First-principles data

PBEsol on r2SCAN+rVV10 geometries predicts that a free-standing (001) film of 6 cation layers cut from monoclinic (P21/c) HfO2 (2×1 cell, bare, doped with 2 Sm for Hf and 1 O vacancy per 53 Å² cell, dopants in the outermost cation layer) (remark: the same calculation in r2SCAN+rVV10 missed its lab check; includes a lasting rearrangement of the host; the doped film is only metastable with the dopants in the middle) has a segregation energy relative to the film midplane, with E_seg < 0 meaning segregation is favourable of -1.290 eV per Sm.
r2SCAN on r2SCAN+rVV10 geometries predicts that a freestanding rutile-type TiO2 (P42/mnm) nanosheet with (110) faces and a thickness of 6 cation layers ((2×1) surface supercell, unpassivated, 2 Sm_Ti + 1 V_O per 38 Å², dopants in the top cation layer) (remark: the same calculation in r2SCAN+rVV10 missed its lab check; includes a lasting rearrangement of the host) has a segregation energy relative to the film midplane, with E_seg < 0 meaning segregation is favourable of -0.312 eV per Sm.